First-principles data

LaYV2O6 (#31), +4.5% shear, axes [001] and [100]
functional: DFT (PBEsol)
density of electronic states g(E) within roughly 0.4 eV on either side of the Fermi level: 0.481 states/eV per atom
spin polarization around the Fermi energy: 93.99 %
maximum spin magnetic moment on a single atom: 1.747 μ_B
energy relative to the unstrained structure: 5.306 meV atom⁻¹
shear component of the stress tensor: 3.307 GPa

ordered Mg0.5Hg0.5Se5 (#12)
functional: SCAN
density of electronic states g(E) within roughly 0.4 eV on either side of the Fermi level: 0.198 states/eV per atom

Cs4PF (#31), ε_biax = +4.5% in the (001) plane
functional: DFT (PBEsol)
density of electronic states g(E) within roughly 0.4 eV on either side of the Fermi level: 0.309 states/eV per atom
energy relative to the unstrained structure: 14.29 meV atom⁻¹
average in-plane stress (σxx + σyy)/2 (tensile > 0): 1.112 GPa

Sc5Al2As7 (#12)
functional: DFT (r2SCAN)
density of electronic states g(E) within roughly 0.4 eV on either side of the Fermi level: 0.132 states/eV per atom